Computed values

formula  symmetry  system  functional  remark  result  lab value
SnGe₂SiO₈  C2/m  -1% axial strain in the [001] direction  rigid-ion Morse (force field)  -  energy relative to the unstrained cell 0.940 meV/atom; uniaxial stress, positive in tension -3.115 GPa  -
TiSiC₂  P3m1  -3% axial strain in the [0001] direction  GGA-PBEsol  -  theoretical smallest direct gap 1.334 eV  -
InGaSeTe  P6̄m2  +1% equibiaxial strain in (0001)  r²SCAN+rVV10  -  lowest optical phonon at the zone centre (negative if imaginary) 18.81 cm⁻¹  -
ScInO3  R-3  -  GGA-PBEsol  -  theoretical smallest direct gap 3.054 eV  -
Cs₂K₂Co₂O₅  P2₁/c  -  PBE+U  -  largest spin moment on one atom 2.840 μB  -
Zn₂Cr₃MnO₈  C2/m  -  r²SCAN  -  net magnetic moment 0.1 μB/atom  -
CdSn₃O₄  P4mm  -  PBE+D3  doubtful: it includes the strain energy of another functional's geometry  formation energy -1.1 eV/atom  -
δ-MoN  P6₃mc  -  vdW-DF  doubtful: it includes the strain energy of another functional's geometry  formation energy -0.6 eV/atom  MoN (phase not stated): formation enthalpy = -17 kcal/mol
Mg₂GeSiN₄  P2₁  +1% (010) biaxial strain, out-of-plane dimension fixed  PBE0@PBE  -  theoretical band gap 5.3 eV  -
Sn₂GeMgO₄  -  nanosheet, uniaxial strain ε_xx = +0.8%, x ∥ shortest lattice vector  GGA-PBEsol  -  hole mass (harmonic mean over directions) 4.025 m_e; energy relative to the unstrained cell 0.186 meV/atom; uniaxial stress, positive in tension 0.218 N/m  -
ordered Sn₀.₅Ge₀.₅S  Cm  -0.75% equibiaxial strain in (001)  LDA  -  energy relative to the unstrained cell 0.686 meV/atom; mean in-plane stress, positive in tension -0.619 GPa  -
NbTi2Si2Ge  P2/m  +1.5% biaxial strain in the (001) plane  GGA-PBEsol  -  volume 15 Å³/atom  -
spinel MgGa2O4  Fd-3m  at 1.5 GPa  HSE06@PBE  -  theoretical smallest direct gap 5.082 eV  -
AlB2-type YSi₂  -  +1% equibiaxial strain in (0001)  GGA-PBEsol  -  density of states within about 0.2 eV of the Fermi level 0.611 states/eV per atom; energy relative to the unstrained cell 2.145 meV/atom; mean in-plane stress, positive in tension 2.012 GPa  -
K2NiF4-type La₂NiO₄  -  -  GGA-PBE  -  net magnetic moment 0.2 μB/atom  -
DyLaRu₆C₄  P6/mmm  +2.4% equibiaxial strain in (112̄0)  r²SCAN  -  density of states within about 0.4 eV of the Fermi level 0.464 states/eV per atom; spin polarisation near the Fermi level -15.73 %; largest spin moment on one atom 4.861 μB  -